Simulation summary

We ran DFT-HSE06 on rhombohedral CSe₂ (R3̄c, #167) and found that its calculated band gap is 2.85 eV.
We ran PET-MAD-S 1.6 (machine-learned potential) on monoclinic Cu₄PbGeS₄Se₂ (Cm, #8) and found that its energy of formation is -0.34 eV/atom.